Calculations on a defect pair of Li at the Ga position and Sn at the Ga position in Ga1 N1 (q = -1) with DFT-r2SCAN yield a Bader charge of Ga (one atom 3.9 Å from the defect's centre) of 1.60 e, a Bader charge of Ga (mean over 2 atoms 4.1 Å from the defect's centre) of 1.61 e and a Bader charge of Ga (mean over 2 atoms 4.5 Å from the defect's centre) of 1.61 e.

Calculations on Te at the As position in CuAu-I ordered In<sub>0.5</sub>Ga<sub>0.5</sub>As (In and Ga in alternate (001) planes (the real alloy is mostly random), charge +1, atom: Ga with 3 As at 2.44 to 2.45 Å and 1 Te at 2.73 Å, 2.7 Å from the defect) with DFT-r2SCAN yield a Bader charge of Ga (ground state) of 0.67 e and a change in the Bader charge of Ga (from the perfect crystal) of -0.01 e.